Computed values

PBEsol on r2SCAN geometries predicts that an extra Sb atom in hydrogenated amorphous silicon carbide (SiC:H) with 42% H (mean over cells' lowest sites) (remark: not checked against measurements; the glass is a bond-switching model) has a transition level above valence band (+1/0) of 0.69 eV and a transition level above valence band (0/-1) of 1.70 eV.

binary-encounter-Bethe (BEB) theory on G0W0 levels//ωB97X-D3(BJ) gives gaseous CH2SH (name: sulfanylmethyl radical) (remark: not checked against measurements) a total electron-impact ionization cross section at 8 eV of 0.0344 Å², a total electron-impact ionization cross section at 10 eV of 0.299 Å², a total electron-impact ionization cross section at 12 eV of 0.633 Å², a total electron-impact ionization cross section at 15 eV of 1.52 Å², a total electron-impact ionization cross section at 20 eV of 3.16 Å² and a total electron-impact ionization cross section at 30 eV of 5.42 Å².

optB88-vdW//rev-vdW-DF2 gives Si2Cl6 adsorbed on Ni/Si-terminated NiSi(111) precovered with 1.9 ethylcyclopentadienyl groups per square nanometre (1.54 nm² surface supercell) (remark: the same calculation in rev-vdW-DF2 missed its lab check on clean surfaces) an adsorption energy (negative if bound) of -0.84 eV.

HISS predicts that the Ga-Te pair (GaSi–TeSi) in c-Si (overall spin moment 0 μB when the defect charge is +1, 1 μB when it is 0) (remark: depends on the cell's size; this method missed its lab check) has a transition level above valence band (+1/0) of 1.37 eV and a transition level below conduction band (+1/0) of 0.05 eV.

r2SCAN with a full core hole predicts that an O atom (neighbours Zn at 2.06 Å (which has 5 O), In at 2.14 Å (5 O), In at 2.17 Å (6 O), In at 2.30 Å (6 O)) in amorphous In-Ga-Zn oxide (In:Ga:Zn = 2:3:1) (defect-free, quenched sample 8, 1 eV broadening, energy scale calibrated to ZnO's measured peak) (remark: such values missed their lab check; a learned potential made the glass) has an onset of the O K-edge absorption (where the cross-section reaches 0.25 Mb) of 531.78 eV, a centroid of the O K-edge absorption (over 528 to 548 eV) of 538.09 eV, a peak energy of the O K-edge absorption (1st of 3 peaks) of 533.5 eV, a peak energy of the O K-edge absorption (2nd of 3 peaks) of 538.8 eV and a peak energy of the O K-edge absorption (3rd of 3 peaks) of 542.4 eV.

rev-vdW-DF2//r2SCAN+rVV10 gives the etch step (*O)SiF3 + HF(g) + HF(g) → *OH + HF(g) + SiF4(g) (HF breaking the last Si-O back bond, with a second HF as the proton's relay; once the site has reacted with 2 HF) on amorphous SiO2 surface with 1.4 free OH/nm² (reaction site: Si, initial bonds to F: 1.56, 1.57 and 1.58 Å, to O: 1.59 Å, bond broken: 1.59 Å, cell area: 1.45 nm²) (remark: r2SCAN+rVV10 missed its lab check on barriers; a higher saddle may lie on the way; one patch of a glass that a learned potential made; one site of one small amorphous model; the surface is metastable, as it has a lower form) an activation barrier (from the adsorbed state) of 0.99 eV, a transition-state energy (relative to the separated reactants) of -0.13 eV, a reverse barrier (from the adsorbed products) of 0.65 eV and an overall barrier (largest rise from any state to a later one, desorption included) of 1.16 eV.

HSE06 ΔSCF on r2SCAN+rVV10 geometries gives a Mo atom (bonded to 6 C) of intact adsorbed Mo(CO)6 on bare anatase-phase TiO2 (101) substrate (areal coverage of 0.86 per square nanometer) (remark: not checked against measurements; less sure for a transition metal in a compound) a core-level Mo 3d5/2 binding-energy shift (relative to Mo bonded to 6 C in gaseous hexacarbonylmolybdenum) of -0.19 eV.

HSE predicts that an Nb atom at an interstitial site inside a suspended 2H-WSe2 monolayer (remark: the same atoms are lower as another defect; such values missed their lab check) has a transition level above valence band (+1/0) of 1.07 eV, a transition level below conduction band (+1/0) of 1.01 eV, a transition level relative to the vacuum level (+1/0) of -4.41 eV, a transition level above valence band (0/-1) of 1.58 eV, a transition level below conduction band (0/-1) of 0.49 eV and a transition level relative to the vacuum level (0/-1) of -3.89 eV.

harmonic transition-state theory on r2SCAN+rVV10//rev-vdW-DF2 gives the reaction AlHI* → AlH* + I* on Al/Cu-terminated θ-CuAl2(101) (remark: the same calculation in rev-vdW-DF2 missed its lab check on barriers) a log10 of the forward rate constant in s⁻¹ (200 °C) of 10.3, a log10 of the forward rate constant in s⁻¹ (300 °C) of 10.6, a log10 of the forward rate constant in s⁻¹ (400 °C) of 10.8 and a log10 of the backward rate constant in s⁻¹ (300 °C, per site at unit coverages) of 8.1.

binary-encounter-Bethe (BEB) theory on G0W0 levels//ωB97X-D3(BJ) predicts that gaseous BH2Ph (name: phenylborane) (remark: not checked against measurements) has a total electron-impact ionization cross section at 10 eV of 0.143 Å², a total electron-impact ionization cross section at 12 eV of 0.818 Å², a total electron-impact ionization cross section at 15 eV of 2.67 Å², a total electron-impact ionization cross section at 20 eV of 6.32 Å², a total electron-impact ionization cross section at 30 eV of 11.7 Å² and a total electron-impact ionization cross section at 50 eV of 15.8 Å².

r²SCAN predicts that diffusion of interstitial Ta in cubic CaF2 (No. 225) (path: the lowest for long-range travel, charge +2) (remark: the supercell may bias an open shell's anisotropy; a doubtful electronic state; not checked against measurements) has a migration barrier at a hydrostatic volume change of -1.5% of 3.110 eV, a migration barrier at a hydrostatic volume change of +1.5% of 2.904 eV, a migration barrier at -2% biaxial strain in the (001) plane in the most favourable orientation of 3.045 eV, a migration barrier at -1% strain under uniaxial stress along [110] in the most favourable orientation of 2.978 eV and a migration barrier at +1% strain under uniaxial stress along [110] in the most favourable orientation of 2.943 eV.

r2SCAN + harmonic transition-state theory predicts that C migration by the interstitial mechanism in Ta4N5 (I4/m) (on the way C takes a site of N and pushes that atom out, in the fastest direction, along [001], under 1 bar each of CH4 and H2, as if the solution stayed dilute and no compound formed) (remark: not checked against measurements) has a log10 of the permeability in atoms/(m s) (100 °C) of -67.4, a log10 of the permeability in atoms/(m s) (400 °C) of -25.0 and a log10 of the permeability in atoms/(m s) (800 °C) of -5.1.

rev-vdW-DF2 gives a bilayer of MoSiGeN4 (N-Si-N-Mo-N-Ge-N from the bottom) on MoSiGeN4 (N-Ge-N-Mo-N-Si-N from the bottom) sliding from AbBcBbA BcCaCcB to AbBcBbA CaAbAaC stacking (site order: bottom to top, uppercase = anion) (remark: not checked against measurements; this method probably binds layers somewhat too strongly) an interlayer binding energy of 22.96 meV/Å², a sliding barrier of 13.14 meV per unit cell and a sliding barrier per area of 1.737 meV/Å².

ωB97M-V/C-PCM//B3LYP-D4 predicts that the aqueous oxidation of the Si-Si bond of Si(OH)3-Si(SiH3)(GeH3)2 (a cluster model of SiGe) by peracetic acid (3 further explicit waters, etchant at 1 mol/L, multistep oxidation) (remark: this method missed its lab check; the change with temperature is unreliable) has a log10 of the Eyring rate per bond in s⁻¹ (80 °C, 1 mol/L of etchant) of -0.8.

optB88-vdW//rev-vdW-DF2 gives the reaction 2 Ni(iPr-dad)2(g) + 3/2 [AlCl3]2(g) → Ni2Al3(s) + 8 CH3CCH(g) + 8 HCN(g) + 15/2 H2(g) + 9 HCl(g) (iPr-dad: 1,4-diisopropyl-1,4-diazabutadiene) (remark: this method missed its lab check, putting depositions too far uphill) an electronic reaction energy of 40.68 eV, a reaction free energy with each gas at 1 bar (200 °C) of 15.24 eV, a reaction free energy with each gas at 1 bar (300 °C) of 10.77 eV and a reaction free energy with each gas at 1 bar (400 °C) of 6.30 eV.

PBEsol ΔSCF on HSE06+D3(BJ) geometries gives an O atom (bonded to 2 Hf at 1.92 to 1.98 Å with an angle of 116°; 2.4 Å from the defect's centre; 1.2 Å into the amorphous HfO2 from the interface) at an O vacancy (charge +1; spin moment 1 μB; 3.2 Å into the amorphous HfO2 from the interface) in a stack of monolayer WS2 capped with amorphous HfO2 (remark: atoms' shifts narrowly missed their lab check; one small model of the interface) an initial-state part of the O 1s shift (relative to the same atom without the defect) of 0.51 eV and a final-state (screening) part of the O 1s shift (relative to the same atom without the defect) of 0.01 eV.

HSE06-D3(BJ)//r2SCAN+rVV10 gives the reaction OH* + tBuOH → OtBu* + H2O (surface group's replacement) on monoclinic HfO2(-111) bearing 2.3 terminal OH and 2.3 bridging OH per nm² (hydroxylated) (1.31 nm² surface cell) (remark: not checked against measurements) an adsorption energy before reaction (negative if bound) of -1.45 eV, a reaction energy (from the separated reactants to the separated products) of -0.19 eV, a reaction energy (from the separated reactants to the separated products, at the best site found) of -0.33 eV, a reaction energy (from the separated reactants to the adsorbed products, before desorption) of -1.02 eV and a desorption energy of the gaseous product of 0.84 eV.

r²SCAN gives RuSi (Pm-3m) (in compression along [111], other stresses relaxed) a strain energy (at 0.8% compressive strain) of 0.5 meV/atom, a strain energy (at 2% compressive strain) of 3.4 meV/atom, a strain energy (at 4% compressive strain) of 16.1 meV/atom, a strain energy (at 6% compressive strain) of 43.1 meV/atom, a strain energy (at 8% compressive strain) of 90.2 meV/atom and a strain energy (at 10% compressive strain) of 164.1 meV/atom.

RPBE on rescaled r2SCAN geometries gives the I interstitial (I_i) in orthorhombic RhSi (No. 62) (preferred site, I from HI with H2 evolution) (remark: not checked against measurements; the lowest interstitial has a host atom off its site, which may take a high barrier to reach; the small cell strains the interstitial, raising its energy) a solution energy (without zero-point energy) of 6.07 eV and a solution energy (with zero-point energy from r2SCAN) of 6.09 eV.

r2SCAN-D4/SMD//B3LYP-D4 predicts that scission of the Ge–O linkage in Ge(GeH3)3–OGeH3 (cluster representing the native oxide on Ge) by H3PO4 in water (associative attack at 1 molar etchant, with 3 more water molecules included explicitly) (remark: this method missed its lab check) has a Gibbs energy of the reactant complex relative to the separated reactants (25 °C) of 3.5 kJ/mol, a Gibbs energy of the first transition state relative to the separated reactants (Ge-O forms, 25 °C) of 63.6 kJ/mol, a Gibbs energy of the intermediate relative to the separated reactants (adduct, 25 °C) of 29.7 kJ/mol and a Gibbs energy of the product complex relative to the separated reactants (25 °C) of -3.3 kJ/mol.

r²SCAN predicts that scandium-doped tetragonal HfO2 (space group P42/nmc) with Sc on 6.25% of its cation sites and compensating vacancies on 1.56% of its O sites (-1% biaxial strain relative to the polar phase's (111) plane, lowest-energy orientation for this phase, one Hf30Sc2O63 SQS cell) (remark: the same calculation in r2SCAN+rVV10 missed its lab check; the tetragonal cell is distorted, and is tetragonal only on average) has an energy relative to the polar Pca21 film of 42.2 meV per formula unit.

r²SCAN predicts that substitutional Mo_Al at the coincidence boundary between NiAl (110) and bcc Ta (110) (0.70 nm² of interface per solute atom, supercell with 2:3 surface cells, rotation angle 0°, in-plane strains in Ta of 0.1% and 0.1%) (remark: this method missed its lab check; an idealized interface, with no sites tried inside the Ta; the conductor would break within itself first) has a Rice-Wang change in the work of separation per solute atom (negative if embrittling) (solute on the NiAl fracture surface) of 0.29 eV and a change in the work of separation per area (solute on the NiAl fracture surface) of 0.07 J/m².

LDA on r2SCAN+rVV10 geometries gives a free-standing (001) slab of monoclinic (P21/c) HfO2 with 6 cation layers (La,F co-doped 2×1 cell, 1 La on Hf and 1 F on O per 53 Å² cell, bare, dopants in the second cation layer) (remark: the same calculation in r2SCAN+rVV10 missed its lab check; includes a lasting rearrangement of the host) a segregation energy from the film's middle (negative if favorable) of -0.533 eV per La.

RPBE//rev-vdW-DF2 predicts that MoO2I2 on the Mo/Si-terminated (110) surface of tetragonal MoSi2 (remark: the same calculation in rev-vdW-DF2 missed its lab check) has an adsorption energy (negative if bound) of -2.47 eV and a formation energy (against Mo(s), HI(g), H2O(g) and H2(g)) of -3.30 eV.